orthorhombic (Pca2_1) Hf0.5Zr0.5O2(001) ferroelectric capacitor with Ti-terminated TiN(111) electrodes at zero bias, 8 cation planes thick, ordered alloy, rock-salt TiN strained to fit the film, abrupt single-domain model, polarization counted from cubic fluorite, with V in place of all the outermost cations and 1/2 O added for each outermost cation at its top interface, polarized toward the top interface, at the interface that the polarization points away from / r2SCAN+rVV10 (remark: not checked against measurements) / film–electrode spacing, measured from the outermost cations to the first electrode plane 2.80 Å / electrode rumpling (first atomic layer) 0.15 Å / total Bader charge in the interface-side half of the electrode slab 6.18 e/nm² / mean O Bader charge (outermost O sites of the film) -1.40 e / largest outward offset of the film's O from its terminal cation layer 1.70 Å
Si–Ge bond cleavage in Si(OH)3-Ge(GeH3)3 (a cluster model of SiGe) by F⁻ in aqueous solution, 3 further explicit waters, etchant at 1 mol/L, associative path / r2SCAN-D4/SMD//B3LYP-D4 (remark: this method missed its lab check) / Gibbs free energy change from the separated reactants to the product complex at 25 °C -62.0 kJ/mol
Si–Ge bond scission in Si(GeH3)2(OH)-GeH3, a molecular model of SiGe, via acidic hydrolysis with H3O⁺ in water, 3 further explicit waters, etchant at 1 mol/L, direct path with no adduct / ωB97M-V/C-PCM//B3LYP-D4 (remark: this method missed its lab check; the change with temperature is unreliable; probably too high, as the hydronium must stay beside the bond; ωB97M-V's barriers for Ge and SiGe are far above those from measured etch rates) / log10 of the pseudo-first-order Eyring rate constant per bond in s⁻¹ at 80 °C and 1 mol/L etchant -13.5 / log10 of the pseudo-first-order Eyring rate constant per bond in s⁻¹ at 160 °C and 1 mol/L etchant -10.7
pristine Cu2O(111), O atom (in C4H10AlO; bonded to C and Al) of reacted AlMe2(OiPr) (split into C4H10AlO (on Cu and O) and CH3 (on O)), coverage 0.81 per nm² / HSE06 ΔSCF on r2SCAN+rVV10 geometries (remark: its lab check passed, but had no case like this; another termination may be more stable; the surface is metastable, as it has a lower form; includes a rearrangement of the slab; other products may be lower) / O 1s BE (vs. E_vac of the adsorbate-free surface, one-point calibration to experiment) 536.11 eV / XPS chemical shift of O 1s from the substrate component 0.44 eV
distorted, bare (100) slab of cubic TaN, Si atom (bonded to O and 3 C) of intact adsorbed SiMe3(OMe), coverage 0.65 per nm² / r2SCAN ΔSCF on r2SCAN+rVV10 geometries (remark: its lab check passed, but had no case like this; the thin slab distorts; the surface is metastable, as it has a lower form; the slab is probably too thin, so it may be 0.4 eV off; at best metastable, as a reacted form is lower; the hole is probably overscreened in this small cell) / Si 2p3/2 binding energy (referenced to the Fermi level, calibrated to one measured line) 102.87 eV
vitreous GeSe, reaction Ge-Ge + H2S → Ge-SH + H-Ge of one molecule with one Ge-Ge bond, at one 2.59 Å bond picked for a low transition state, with the attacked Ge bonded to 3 Se and 1 Ge, and the leaving Ge to 2 Se and 2 Ge at angles of 95°, 100° and 168° to the bond / r2SCAN+rVV10 (remark: a learned potential made the glass) / calculated supercell bandgap at the Γ point prior to insertion of the molecule 0.90 eV / calculated supercell band gap at Γ with the unreacted molecule nearby 0.81 eV / calculated supercell band gap at Γ in the product state 0.83 eV
InAl3P4 [P-43m], Er on In's site, an ordered alloy, with the pure elements as reservoirs / rev-vdW-DF2 with HSE06 band edges (remark: the guest's 4f shell is frozen; not checked against measurements) / formation energy (EF = Eg/2) -0.78 eV / most stable charge state with the Fermi level at midgap 0.00 e
4H-carborundum [P6_3mc, No. 186], pair made of a missing C atom and a Ge dopant on a Si site (v_{C}–Ge_{Si}), on the hexagonal site of Si and the quasi-cubic site of C, net spin 0 μB at charge 0 and 1 μB at charge -1, in a metastable form at charge -1 / HSE06 hybrid DFT (remark: such values missed their lab check) / lattice relaxation energy in charge state 0, starting from the relaxed structure of charge state -1 0.55 eV / Huang–Rhys factor S for relaxation in charge state 0 from the geometry of charge state -1 15 / effective vibrational quantum ħΩ at charge 0 along the generalized coordinate Q between charge states 0 and -1 34 meV / lattice relaxation energy in charge state -1, starting from the relaxed structure of charge state 0 0.51 eV / Huang–Rhys factor S for relaxation in charge state -1 from the geometry of charge state 0 14 / effective vibrational quantum ħΩ at charge -1 along the generalized coordinate Q between charge states 0 and -1 33 meV
amorphous In-Ga oxide (In:Ga = 1:2), O atom (bonded to 3 Ga; 2.74 Å from the defect) at an O vacancy holding one H (charge -1; as H on metal; the missing O was bonded to 2 In and 2 Ga; nearest metals In at 1.8 Å, Ga at 2.0 Å, In at 2.1 Å, Ga at 2.5 Å and Ga at 3.7 Å) / HSE06 on r2SCAN geometries (remark: such values missed their lab check; a learned potential made the glass; metals trap two of the electrons, and in HSE06 such forms are almost never as stable as charge +1) / NQCC C_Q for ¹⁷O 5.93 MHz
an isolated pair of neutral Tc and Re atoms, lowest electronic state found, classical scattering by the repulsive part of the potential, by centre-of-mass energy / scalar-relativistic PBE0 (remark: not checked against measurements) / transport cross section at 100 eV 4.69 Å² / transport cross section at 300 eV 3.22 Å² / transport cross section at 1000 eV 1.94 Å² / transport cross section at 3000 eV 1.09 Å²
α-cristobalite SiO2(101) surface with 4.9 single silanol groups per nm², loss peak (mostly the O-H stretch of weakly hydrogen-bonded OH bonded to Si; the lower in wavenumber of 2 such) in the infrared difference spectrum (after less before, reacting groups only, field normal to the surface, 20 cm-1 line width) of the step O-H* + SiH3(NiPr2) → O-SiH3* + HNiPr2, 1.6 nm² cell / r2SCAN+rVV10 (remark: such values missed their lab check in r2SCAN+rVV10; the product may have lower forms) / ν̃_harm 3697 cm⁻¹
amorphous Si2N2O terminated with 1.7 NH2, 3.4 OH and 3.4 NH groups per nm², etch step (*NH)(*O)SiF2 + HF(g) + H2O(g) → (*O)SiF3···*NH2 + H2O(g) (HF adding across the Si-N back bond, with H2O as the proton's relay; once the site has reacted with 1 HF), at the Si that starts bonded to F at 1.58, F at 1.60, O at 1.62 and N at 1.68 Å, 1.18 nm² cell / rev-vdW-DF2//r2SCAN+rVV10 (remark: r2SCAN+rVV10 missed its lab check on barriers; a higher saddle may lie on the way; a lower path may exist; its edge-sharing tetrahedra may be unusually reactive; one patch of a glass that a learned potential made; one site of one small amorphous model; the surface is metastable, as it has a lower form) / E(TS) − E(adsorbed reactants) 1.66 eV
aqueous-phase scission of the tin–oxygen bond in SnF3-OSn(OH)3 (a molecular model for SnO2) by the HF2⁻ ion, 3 further explicit waters, etchant at 1 mol/L, an alternative to the lowest path found, a path on which the metal first binds the new group / PBE0-D3(BJ)/SMD//B3LYP-D4 (remark: this method missed its lab check; the metal has fewer neighbors than in many solids, so may react far more easily than its film; the metal may hold too few waters; ωB97M-V's barriers on metals are below measured ones; forms with a further bridge, which can be much lower, were left out) / Δ‡G at 25 °C (greatest increase from the reactants or any preceding local minimum) 86.6 kJ/mol
tetragonal-phase (P4mm) PbTiO3 (001) capacitor with a SrO-ended SrRuO3(001) lower electrode and a Pt(001) upper electrode, shorted, 17 cation planes thick, ending in TiO2, cubic perovskite SrRuO3 and fcc Pt strained to fit the film, abrupt single-domain model, polarized away from the top interface, reached by spontaneous reversal from the opposite polarity, at the interface that the polarization points away from / r2SCAN+rVV10 (remark: not checked against measurements; the film reconstructed here) / film–electrode spacing, measured from the outermost cations to the first electrode plane 2.30 Å / electrode rumpling (first atomic layer) 0.00 Å / total Bader charge in the interface-side half of the electrode slab 1.19 e/nm² / mean O Bader charge (outermost O sites of the film) -1.10 e / largest outward offset of the film's O from its terminal cation layer 0.21 Å
SiO2/GaN structure with polar interfaces, Ga atom (bonded to 3 N at 1.98 to 2.02 Å; 3.0 Å from the defect's centre; 0.6 Å into the GaN from the interface at the Ga face (0001) of GaN) at an O vacancy with added F (charge 0; spin moment 1 μB; 1.0 Å into the amorphous SiO2 from the interface at the Ga face (0001) of GaN) in a stack / r2SCAN ΔSCF on HSE06 geometries (remark: atoms' shifts narrowly missed their lab check; one small model of the interface; the mean of any spin-split line) / Ga 2p BE shift vs. the same atom without the defect -0.93 eV
bare α-Al2O3(0001), surface Al atom (bonded to 3 O, and to O of the adsorbate; 0.2 Å above the adsorbate-free surface's top heavy atom; one of 3 alike) beside intact adsorbed dicobalt hexacarbonyl tert-butylacetylene, coverage 0.73 per nm² / PBEsol ΔSCF on r2SCAN+rVV10 geometries (remark: its lab check passed, but had no case like this; a bond of the surface opens) / XPS chemical shift of Al 2p3/2 from the substrate component 0.27 eV
gaseous Fe(acac)2, name: bis(acetylacetonato)iron / G0W0@ωB97X-D3(BJ)//ωB97X-D3(BJ) (remark: not checked against measurements) / binding energy of occupied level 19 counted down from the HOMO, degenerate levels counted once 13.7 eV / binding energy of occupied level 20 counted down from the HOMO, degenerate levels counted once 13.9 eV / binding energy of occupied level 21 counted down from the HOMO, degenerate levels counted once 14.1 eV / binding energy of occupied level 22 counted down from the HOMO, degenerate levels counted once 14.1 eV / binding energy of occupied level 23 counted down from the HOMO, degenerate levels counted once 14.2 eV / binding energy of occupied level 24 counted down from the HOMO, degenerate levels counted once 14.3 eV
the reaction cyclo[C(CH3)CH2CH2CH2CH2]* → cyclo[C(CH3)CH2CH2CH2CH]* + H* on Rh(100) / harmonic transition-state theory on optB88-vdW//rev-vdW-DF2 (remark: the same calculation in rev-vdW-DF2 missed its lab check on barriers) / log10 of the forward rate coefficient in s⁻¹ at 200 °C 12.0 / log10 of the forward rate coefficient in s⁻¹ at 300 °C 12.1 / log10 of the forward rate coefficient in s⁻¹ at 400 °C 12.2 / lg(k_rev/s⁻¹) at 300 °C, site-normalised, unit coverages 7.0
amorphous In-Ga-O with In:Ga = 1:1, O atom (bonded to 1 In and 2 Ga; 2.96 Å from the defect) at an O vacancy holding one H (charge -1; as H on metal; the missing O was bonded to 3 In and 1 Ga; nearest metals Ga at 1.9 Å, In at 2.4 Å, In at 2.6 Å, In at 2.7 Å and In at 3.1 Å) / HSE06 on r2SCAN geometries (remark: such values missed their lab check; a learned potential made the glass; it may ionize in a larger cell; metals trap two of the electrons, and in HSE06 such forms are almost never as stable as charge +1; includes a lasting rearrangement of the glass) / NQCC C_Q for ¹⁷O 4.81 MHz
a-InGaZnO4 surface at a coverage of 6.9 OH/nm², band of the Ga-O stretch of OH bonded to Ga (mixed with the bend of OH bonded to two Zn; the lower in wavenumber of 2 such; 2 modes per cell) at the reacting site before the step O-H* + WF6 → O-WF5* + HF, 1.2 nm² cell / r2SCAN+rVV10 (remark: not checked against measurements; one small patch, and a learned potential made the glass) / per-cell infrared absorption intensity for light polarized normal to the surface 25 km/mol
pristine (110) facet of Ta, ordered monolayer of the phosphonic acid C6H7O3P (R-PO(OH)2 → RPO3* + H2, R = phenyl), 5.21 molecules per nm², 2 per cell / rev-vdW-DF2 (remark: this kind of calculation missed its lab check; such tilts were far too large) / tail tilt ⟨θ⟩ from the surface normal 10 °
bilayer of GaSe-type Ga2SeTe (Se-Ga-Ga-Te from the bottom) in AbbA BaaB stacking, sites lettered from the bottom, anions in capitals / DFT-LDA (remark: not checked against measurements) / VB edge position relative to E_vac on the upper side -4.932 eV / EC − E_vac,top -4.037 eV
reaction IrCp(CO)2* + O* → IrCp(CO)* + CO2* on Ir(100) / rev-vdW-DF2 (remark: this method puts whole depositions too far uphill; an adsorbate's ring lies on the surface, and has nearly left its metal) / ΔE_rxn (species adsorbed separately) 0.45 eV
RhSi (rhodium monosilicide) [Pnma, No. 62], vacancy-assisted Li migration, on Si's site, paired with a vacancy of Si, axes b < a < c / r2SCAN meta-GGA (remark: this method missed its lab check) / activation energy for diffusion with a frozen-in vacancy concentration 0.54 eV